Calculated properties

Crystal, Symmetry, Method, Solar energy absorption of an opaque layer [%], Visible light transmission (VLT) through a 10 nm film [%], Spectral width of the indefinite-permittivity range [eV], Average imaginary part of the interband relative permittivity (800–2500 nm)
rhombohedral Li₂SrAg₂Sb₂, "R-3m, no. 166", DFT (r2SCAN), 60, 26, 0.00, 1.2
monoclinic Ba₂AuSb₂, "C2/m, no. 12", r2SCAN+rVV10, 59, 30, 0.00, 6.4
hexagonal LaMnO₃, "P6₃/mmc, no. 194", r2SCAN+U, 85, 86, 0.00, 2.2
monoclinic Ba₂InSn₂, "C2/m, no. 12", DFT (r2SCAN), 51, 21, 0.00, 18